With DFT-PBEsol, we obtain for a neutral Pt monovacancy (VPt) (site 1 of 3) in Ga$_3$Pt$_4$HfCa$_2$ in P$\bar{4}$m2, No. 115 (30-atom cell, μ$_i$ = μ$_i$(pure element)) a defect formation energy of 2.09 eV. Calculations on BiBaK in P6$_3$/mmc, No. 194 with DFT (r2SCAN) yield an energy of formation of -0.93 eV/atom. Calculations on GaNi$_2$Co in P4/mmm, No. 123 with DFT-PBEsol yield a net moment of 0.46 μB/atom. Calculations on Bi substituting for Se (BiSe) (site 3 of 3) in MoWSSe$_3$ in P2/m, No. 10 (1 of 12 replaced) with optB86b-vdW (remark: doubtful: the moment doesn't fit the electron count, so bands are partly filled on this k-mesh) yield a calculated widest gap near the Fermi level of 0.684 eV and a calculated gap between filled and empty levels of 0.000 eV. Calculations on Ga$_2$Ag$_2$TeSe$_3$ in Fmm2, No. 42 with hybrid DFT (HSE06) yield a calculated band gap of 0.66 eV. Calculations on a neutral Ga-on-Al antisite (site 1 of 3) in Ca2CuGa3Al4 in P-4m2 (30-atom cell, from the pure elements) with PET-MAD-S 1.6 (machine-learned potential) yield a defect formation energy of 0.02 eV. With LMBJ, we obtain for a neutral Sn monovacancy (VSn) (site 2 of 2) in Sn$_3$Ba$_2$S$_8$ in C2/m, No. 12 (26-site supercell) a calculated widest gap near the Fermi level of 1.530 eV and a calculated gap between filled and empty levels of 1.530 eV. Calculations on Ru substituting for Nb (RuNb) in fergusonite NbLaO$_4$ in C2/c, No. 15 (1 of 4 replaced) with DFT (r2SCAN) yield a net spin moment of the cell of 1 μB and a largest spin moment on one atom of 0.541 μB. With hybrid DFT (HSE06), we obtain for ZrCs$_2$Cl$_4$Br$_2$ in C2/m, No. 12 (remark: doubtful) a mean electron mass of 2.32 m_e. Calculations on Zr3In2Al in P4/mmm with DFT (r2SCAN) yield an energy of formation of -0.46 eV/atom. With rev-vdW-DF2, we obtain for a two-dimensional crystal of NbS$_2$ in R$\bar{3}$m, No. 166 (2 ML) a cleavage energy of 0.40 J/m2. Calculations on Ag2CdHg3Al2S8 in C2 with DFT-PBEsol yield a volume of 23.1 Å³/atom.